Simulation summary

1. CaPd3P [P4/nmm]: r2SCAN meta-GGA width of the hyperbolic range of photon energy 0.00 eV, chroma C* 3, lightness L* 77, redness a* -3, yellowness b* 1, least plasma energy over polarisations 3.35 eV
2. Rh2Th3B2N3 [I4/mmm]: r2SCAN meta-GGA width of the hyperbolic range of photon energy 0.00 eV, chroma C* 4, lightness L* 68, redness a* 4, yellowness b* 1, least plasma energy over polarisations 4.39 eV
3. PbSnTe4 [P3m1]: r2SCAN+rVV10 width of the hyperbolic range of photon energy 0.00 eV, chroma C* 1, lightness L* 92, redness a* -1, yellowness b* 0.00, least plasma energy over polarisations 4.70 eV
4. Ba2PbSb2 [Immm]: r2SCAN+rVV10 width of the hyperbolic range of photon energy 0.00 eV, chroma C* 5, lightness L* 70, redness a* 4, yellowness b* -3, least plasma energy over polarisations 1.96 eV
5. Mg8SiTe [P4mm]: r2SCAN meta-GGA width of the hyperbolic range of photon energy 0.00 eV, chroma C* 2, lightness L* 91, redness a* 0.00, yellowness b* 2, least plasma energy over polarisations 4.38 eV
6. LiTl2Bi [Fm-3m]: r2SCAN meta-GGA width of the hyperbolic range of photon energy 0.00 eV, chroma C* 6, lightness L* 83, redness a* -2, yellowness b* -5, least plasma energy over polarisations 2.02 eV
7. Hf2InB2 [P-6m2]: r2SCAN+rVV10 width of the hyperbolic range of photon energy 0.00 eV, chroma C* 1, lightness L* 73, redness a* 1, yellowness b* 0.00, least plasma energy over polarisations 2.25 eV
8. LiRhSn4 [I4/mcm]: r2SCAN meta-GGA width of the hyperbolic range of photon energy 0.00 eV, chroma C* 2, lightness L* 82, redness a* 1, yellowness b* 1, least plasma energy over polarisations 2.31 eV
9. Mg3Ga [I4/mmm]: r2SCAN meta-GGA width of the hyperbolic range of photon energy 0.00 eV, chroma C* 1, lightness L* 93, redness a* 1, yellowness b* 0.00, least plasma energy over polarisations 5.75 eV
10. Ca2TlIn3 [P3m1]: r2SCAN meta-GGA width of the hyperbolic range of photon energy 0.01 eV, chroma C* 2, lightness L* 87, redness a* -1, yellowness b* 2, least plasma energy over polarisations 1.54 eV
11. LiCdIn [P-6m2]: r2SCAN meta-GGA width of the hyperbolic range of photon energy 0.00 eV, chroma C* 8, lightness L* 87, redness a* 0.00, yellowness b* -8, least plasma energy over polarisations 5.57 eV
12. Mg3AuGa5 [P-62m]: r2SCAN meta-GGA width of the hyperbolic range of photon energy 0.00 eV, chroma C* 2, lightness L* 87, redness a* 2, yellowness b* 0.00, least plasma energy over polarisations 5.96 eV
13. ZrSiSb [P4/nmm]: r2SCAN+rVV10 width of the hyperbolic range of photon energy 0.00 eV, chroma C* 4, lightness L* 75, redness a* -3, yellowness b* -3, least plasma energy over polarisations 2.56 eV
14. Ca2ZnSn3 [P63/mmc]: r2SCAN meta-GGA width of the hyperbolic range of photon energy 0.00 eV, chroma C* 1, lightness L* 81, redness a* 0.00, yellowness b* 0.00, share of sunlight that a flat surface absorbs 48 %
15. CdGa4Bi4S [R3m]: r2SCAN+rVV10 width of the hyperbolic range of photon energy 0.00 eV, chroma C* 6, lightness L* 68, redness a* 6, yellowness b* 0.00, share of sunlight that a flat surface absorbs 57 %
16. BaNi2P2 [I4/mmm]: r2SCAN meta-GGA width of the hyperbolic range of photon energy 0.00 eV, chroma C* 6, lightness L* 62, redness a* 6, yellowness b* -1, least plasma energy over polarisations 3.11 eV
17. Pd2IrTe6 [P-31m]: r2SCAN+rVV10 width of the hyperbolic range of photon energy 0.00 eV, chroma C* 3, lightness L* 81, redness a* 2, yellowness b* -2, least plasma energy over polarisations 3.91 eV
18. BaGa6 [Cmmm]: r2SCAN meta-GGA width of the hyperbolic range of photon energy 0.00 eV, chroma C* 1, lightness L* 89, redness a* 0.00, yellowness b* 1, least plasma energy over polarisations 4.83 eV
19. fluorite-type PtGa2: r2SCAN meta-GGA width of the hyperbolic range of photon energy 0.00 eV, chroma C* 32, lightness L* 89, redness a* -3, yellowness b* 32, least plasma energy over polarisations 8.47 eV
20. Ca3Tl5Sb [P63/mcm]: r2SCAN meta-GGA width of the hyperbolic range of photon energy 0.00 eV, chroma C* 1, lightness L* 88, redness a* -1, yellowness b* 0.00, least plasma energy over polarisations 2.29 eV
21. PdAgCd2 [Fm-3m]: r2SCAN meta-GGA width of the hyperbolic range of photon energy 0.00 eV, chroma C* 43, lightness L* 92, redness a* 0.00, yellowness b* 43, least plasma energy over polarisations 8.79 eV
22. HfNbB3 [Cmcm]: r2SCAN+rVV10 width of the hyperbolic range of photon energy 0.00 eV, chroma C* 3, lightness L* 77, redness a* -1, yellowness b* 3, least plasma energy over polarisations 3.90 eV
23. ZrPt2Zn [Fm-3m]: r2SCAN meta-GGA width of the hyperbolic range of photon energy 0.00 eV, chroma C* 16, lightness L* 67, redness a* 16, yellowness b* 3, least plasma energy over polarisations 6.20 eV
24. Y2NiTe6 [Amm2]: r2SCAN+rVV10 width of the hyperbolic range of photon energy 1.52 eV, chroma C* 6, lightness L* 76, redness a* -3, yellowness b* 6, least plasma energy over polarisations 0.59 eV
25. Sc2RhO2 [I4/mmm]: r2SCAN+rVV10 width of the hyperbolic range of photon energy 1.07 eV, chroma C* 2, lightness L* 56, redness a* 1, yellowness b* -1, least plasma energy over polarisations 1.67 eV
26. LuPdGe [P-62m]: r2SCAN meta-GGA width of the hyperbolic range of photon energy 0.00 eV, chroma C* 12, lightness L* 78, redness a* -1, yellowness b* 12, least plasma energy over polarisations 2.99 eV
27. Mg3Pt3ZnGe3 [P3m1]: r2SCAN meta-GGA width of the hyperbolic range of photon energy 0.17 eV, chroma C* 13, lightness L* 71, redness a* 13, yellowness b* 3, least plasma energy over polarisations 1.75 eV
28. BiSb [I4mm]: r2SCAN meta-GGA width of the hyperbolic range of photon energy 0.00 eV, chroma C* 2, lightness L* 92, redness a* 0.00, yellowness b* 2, least plasma energy over polarisations 5.33 eV
29. Na2Li3Hg2Bi5 [P3m1]: r2SCAN+rVV10 width of the hyperbolic range of photon energy 0.00 eV, chroma C* 2, lightness L* 79, redness a* -1, yellowness b* 1, least plasma energy over polarisations 1.62 eV
30. HfSb [P213]: r2SCAN meta-GGA width of the hyperbolic range of photon energy 0.00 eV, chroma C* 1, lightness L* 74, redness a* 0.00, yellowness b* 1, least plasma energy over polarisations 4.10 eV
31. Hg3I [Fdd2]: r2SCAN+rVV10 width of the hyperbolic range of photon energy 0.58 eV, chroma C* 1, lightness L* 67, redness a* 1, yellowness b* 1, least plasma energy over polarisations 1.61 eV
32. Pd2GaSb [Pmn21]: r2SCAN meta-GGA width of the hyperbolic range of photon energy 0.00 eV, chroma C* 4, lightness L* 84, redness a* 0.00, yellowness b* 4, least plasma energy over polarisations 4.20 eV